{"compound": "Sc2Pt3In", "space_group": "P-3m1", "method": "DFT-r2SCAN", "solar absorptance of a flat surface [%]": 35, "plasmonic figure of merit −ε′/ε″ at 633 nm": 0.82, "spectral reflectance at 633 nm [%]": 62, "light transmittance τv of a layer of thickness 10 nm under daylight illumination [%]": 48, "polarization-dependent reflectance difference (633 nm) [points]": 5, "intermediate-to-maximum principal plasma frequency ratio": 1}
{"compound": "triclinic K2Li3TlO4", "space_group": "P-1", "method": "DFT-r2SCAN", "cell volume per atom [A^3/atom]": 13.7}
{"compound": "AgCN", "space_group": "R3m", "method": "DFT-HSE06", "computed minimum direct band gap [eV]": 4.75}
{"compound": "hexagonal In2Sb(PO4)3", "space_group": "P63", "method": "DFT-HSE06", "computed minimum direct band gap [eV]": 5.22, "computed fundamental gap including spin–orbit effects [eV]": 5.14}
{"compound": "tetragonal thorium oxytelluride", "space_group": "P4/nmm", "system": "temperature: 300", "method": "PET-MAD, anharmonic (SCPH), on a structure that the potential relaxed and DFT didn't", "MLIP-based SCPH lowest static phonon frequency of the superlattice at 300 K [cm^-1]": 21, "static-limit frequency of the lowest-lying mode that doubles the unit cell, from SCPH at 300 K with a machine-learned force field [cm^-1]": 23, "σ^A(300 K) from SCPH using an ML potential": 0.21, "SCPH phonon free energy at 300 K using a machine learning interatomic potential [meV per atom]": -22.7, "lowest temperature of dynamical stability from SCPH with an MLIP [K]": 0.0}
{"compound": "tetragonal GaAl4GeSb4", "space_group": "I-4", "method": "PBEsol, Reuss's bound at 300 K", "BR (300 K, PBEsol) [GPa]": 52.7}
{"compound": "NbNi4Ga4", "space_group": "P63/mmc", "method": "a learned potential, quasi-harmonic to first order, on a structure that the potential relaxed and DFT didn't", "MLIP-predicted c-axis CTE at 300 K [ppm/°C]": 8.4}
{"compound": "tetragonal Pb4CdTe5", "space_group": "I4/m", "method": "DFT-HSE06", "computed minimum direct band gap [eV]": 1.46}